rVV10 predicts that C<sub>6</sub>H<sub>6</sub>In<sub>2</sub>F<sub>2</sub>S<sub>4</sub> (P-1, triclinic) (at 1 GPa) has a volume of 14.1 Å³/atom.
r²SCAN+rVV10 gives Ni<sub>5</sub>LiP (P4/mmm, tetragonal) (+1.5% uniaxial strain along [110]) a volume of 11.0 Å³/atom.
PET-OMat-S+D3(BJ) (machine-learned potential) predicts that K<sub>2</sub>AgLaCl<sub>6</sub> (Fm-3m, cubic) has a volume of 31.6 Å³/atom.
r²SCAN gives MgCdS<sub>2</sub> (Pmc2<sub>1</sub>, orthorhombic) a volume of 24.0 Å³/atom.